First-principles data

compound & case & theory & remark & avg. ∠M–X–M (X = anion linking MX₆ octahedra) [deg] & largest departure of a unit-cell angle from 90° [deg] \\
\hline
perovskite CaTiO3 with 1 Y for Ca and 1 Al for Ti in 8 formula units & one quasi-random cell, stress-free, space group P1, pseudocubic axes a ≤ b ≤ c & r2SCAN+rVV10 & not checked against measurements; the perovskite cell's tilts and polarity may come from its cation order & 153.9 & 1.1 \\
defective CaTiO3 in the perovskite structure with 2 H_int and 1 calcium vacancy per 8-formula-unit cell & lowest-energy config. found, stress = 0, SG P1, pseudocubic a ≤ b ≤ c & r2SCAN+rVV10 & not checked against measurements; the perovskite cell's tilts and polarity may come from its cation order & 152.8 & 0.8 \\